{"formula": "hexagonal Hf(10-10)/4H SiC(10-10) interface", "xc": "r²SCAN+rVV10", "remark": "this method failed a lab check: work of separation", "work of separation W_sep [J m-2]": 4.37}
{"formula": "cubic CoGa(110)/cubic YPd3(110) interface, coincidence cell 3", "xc": "r²SCAN+rVV10", "work of separation W_sep [J m-2]": 3.29, "shortest interatomic distance across the interface [Å]": 2.43, "Φ(CoGa) − Φ(YPd3) [eV]": 0.508}
{"formula": "tetragonal In(101)/hexagonal Ho(10-10) interface", "xc": "r²SCAN+rVV10", "work of separation W_sep [J m-2]": 2.24, "shortest interatomic distance across the interface [Å]": 3.11, "Φ(In) − Φ(Ho) [eV]": 0.382}
{"formula": "hexagonal Hf(0001)/tetragonal BaHfN2(001) interface", "xc": "r²SCAN+rVV10", "remark": "this method failed a lab check: work of separation", "work of separation W_sep [J m-2]": 1.37}